Simulation summary

Compound & Symmetry & System & Functional & Remark & Substitution energy [eV] \\
\hline
Heusler NbCo2Al & Fm-3m & Fe atom occupying a Co lattice site, 1 of 16 replaced & optB88-vdW & doubtful: it includes the strain energy of another functional's geometry & 0.1 \\
Ba2ScZrO6 & Fm-3m & Hf atom occupying a Zr lattice site, 1 of 4 replaced & HSE06 hybrid DFT & - & -0.2 \\
Rb2Ba3Cu2Sb2S10 & P-1 & As substituting for S (next to 1 Sb), 1 in 20 & HSE06 hybrid DFT & - & 2.5 \\
ordered Ga0.75Al0.25N & Fmm2 & In atom occupying an Al lattice site, 1 of 4 replaced & BEEF-vdW & - & 3.5 \\
Sc2SiTe & R-3m & As atom occupying a Si lattice site, 1 of 7 replaced & HSE06 hybrid DFT & - & -2.0 \\
BaPdAuGe2 & Cmme & Sr substituting for Ba, 1 in 6 & PET-OMat-S (machine-learned potential) & - & -0.1 \\
BeZnS2 & Pna21 & Cu substituting for Zn, 1 in 8 & MACE-MPA-0 (machine-learned potential) & - & 1.4 \\
Ca4IrO6 & R-3c & Ag atom occupying an Ir lattice site, 1 of 4 replaced & rMS-RPBEl & doubtful: it includes the strain energy of another functional's geometry & 2.4 \\
Na2CoSnO4 & P2/m & Sb substituting for Sn, 1 in 4 & r2SCAN meta-GGA & doubtful & 2.0 \\
CsCeCuS3 & Cmcm & La atom occupying a Ce lattice site, 1 of 6 replaced & HSE06 hybrid DFT & doubtful: it includes the strain energy of another functional's geometry & 1.6 \\
Bi2Se3O10 & C2/c & Br atom occupying a Se lattice site (4-fold site), 1 of 6 replaced & r2SCAN meta-GGA & - & 5.5 \\
Y2Ni3TiGe4 & P-4m2 & Mn atom occupying a Ni lattice site (8-fold site), 1 of 12 replaced & vdW-DF2 & doubtful: it includes the strain energy of another functional's geometry & 0.6 \\
AgHg2InTe4 & I-42m & Al atom occupying a Hg lattice site, 1 of 8 replaced & mBEEF & doubtful: it includes the strain energy of another functional's geometry & -0.3 \\
strontium iron molybdate & I4/m & Nb atom occupying a Mo lattice site, 1 of 4 replaced & r2SCAN meta-GGA & - & -2.7 \\
MgCo2P2 & I4/mmm & Fe atom occupying a Co lattice site, 1 of 10 replaced & r2SCAN meta-GGA & - & 0.3 \\
Sr2Ag2SeTeF2 & P4mm & K atom occupying a Sr lattice site (site 1 of 2), 1 of 8 replaced & PET-OMAD-S (machine-learned potential) & - & 2.1 \\
Hf6NO & P-31c & P substituting for N, 1 in 4 & SevenNet-l3i5 (machine-learned potential) & - & 1.9 \\
B8 aluminium phosphide & - & B atom occupying an Al lattice site, 1 of 18 replaced & r2SCAN meta-GGA & - & 2.3 \\
Sr3In11 & C2/m & Tl atom occupying an In lattice site (10-fold site), 1 of 22 replaced & r2SCAN meta-GGA & - & 0.2 \\
Pt2Si & I4/mmm & Cd substituting for Si, 1 in 8 & DFT (PBEsol) & doubtful: the cell's symmetry or starting geometry may have kept it from a lower structure & 2.6 \\
IrSn2 & Fm-3m & Pd atom occupying a Sn lattice site, 1 of 16 replaced & HSE06 hybrid DFT & - & 0.7 \\
Pd7Cu4Ga & P-3m1 & Pt atom occupying a Pd lattice site (next to 6 Cu and 8 Pd), 1 of 21 replaced & DFT (PBEsol) & - & 0.0 \\
LaZnNiGe2 & I-4m2 & Au atom occupying a Zn lattice site, 1 of 5 replaced & HSE06 hybrid DFT & - & 0.1 \\
PdNiGe & P4/nmm & Bi atom occupying a Pd lattice site, 1 of 8 replaced & LAK & doubtful: it includes the strain energy of another functional's geometry & 3.8 \\